ZnMnCl4 in No. 12, isolated sheet, layer count 1
functional: r2SCAN+rVV10
ionization potential: 6.96 eV

TiSSe in No. 156
functional: MS2
remark: doubtful: it includes the strain energy of another functional's geometry
E_f: -1.30 eV atom⁻¹